Computed values

Task: estimate the r²SCAN+SOC result for tetragonal Na2Cs2SeTe [P4mm, #99].
Answer: V/N 37.1 Å³ per atom

Task: estimate the hybrid DFT (HSE06) result for tetragonal AlInZnS4 [I-4, #82].
Answer: computed E_gap 3.30 eV

Q: What does DFT-PBEsol give for CdHg4SSe4 [I-4m2]?
A: The V/N is 28.0 Å³ per atom.

Q: What does r²SCAN+rVV10 give for tetragonal ZnIr2V [P4/mmm, #123] (under biaxial strain of -2% in the (001) plane)?
A: The density of electronic states g(E) within roughly 0.2 eV on either side of the Fermi level is 0.736 states/eV per atom and the average v_F is 5.109 10⁵ m/s.